the hexagonal Ni-Sn compound Ni3Sn(0001) surface in P63/mmc (film 4.3 angstroms in thickness) was studied in GGA-PBEsol, where its D(E) averaged from about 0.2 eV below to about 0.2 eV above EF equals 1.462 states/eV per atom.
Within WC, the CuPt-ordered InSb0.5As0.5(11-20) surface (film 4.4 angstroms in thickness) is found to have an IP of 4.91 eV.
Cu substituting for Ni in FeNiB2 in I-4m2 (10% Cu) was studied in r2SCAN meta-GGA, where its D(E) averaged from about 0.4 eV below to about 0.4 eV above EF equals 0.422 states/eV per atom, its spin polarization near the Fermi level equals -2.87 %, its net spin magnetisation per cell equals 14.87 Bohr magnetons and its maximum local spin moment equals 1.550 Bohr magnetons.
A neutral O interstitial defect in tetragonal ruthenium zinc germanide (Ru2ZnGe) in P4/mmm (32-atom supercell, referenced to the pure elements) was studied in r2SCAN meta-GGA (remark: doubtful: it includes the strain energy of another functional's geometry), where its formation enthalpy equals -0.27 eV.
Within r2SCAN meta-GGA, the neutral Ce vacancy in rock-salt CeAs (32-atom supercell) (remark: doubtful) is found to have a net spin magnetisation per cell of 11.39 Bohr magnetons.
Within vdW-DF-C09, the neutral C vacancy in wurtzite SiC (supercell size: 48 atoms, chemical potential limit: Si-rich) (remark: doubtful: it includes the strain energy of another functional's geometry) is found to have a formation enthalpy of 4.36 eV.
Within GGA-PBE, rhombohedral hafnium tantalum vanadium carbide (Hf2Ta2VC5) in R3m (remark: doubtful: it includes the strain energy of another functional's geometry) is found to have an enthalpy of formation of -0.77 eV/atom.
TiSnO4 in P63mc was studied in rigid-ion Morse (force field), where its volume per atom equals 26.0 Å3/atom.
Within GGA-PBEsol, neutral Se on the Te site (site 1 of 3) in monoclinic NbSeTe in Cm (27-atom supercell, referenced to the pure elements) (remark: doubtful: it includes the strain energy of another functional's geometry) is found to have a formation enthalpy of -0.67 eV.
Within GGA-PBE, monoclinic AlGa4P3Sb2 in Cm is found to have a D_calc of 4.422 g cm⁻³, an average distance from each atom to its closest neighbor of 2.440 Å, a unit-cell parameter a of 13.56 Å, a length of lattice vector b of 4.089 Å, a lattice constant c of 10.01 Å and an angle β between the conventional lattice vectors a and c of 119.6 °.
Within GGA-PBE, monoclinic platinum palladium fluoride (PtPdF8) in C2 is found to have a shortest interatomic contact of 1.873 Å.
the rhombohedral Ti-Nb-Ru-Al compound TiNbRu4Al2(10-10) surface in R-3m (film 6.2 angstroms in thickness) was studied in GGA-PBEsol, where its D(E) averaged from about 0.2 eV below to about 0.2 eV above EF equals 0.666 states/eV per atom.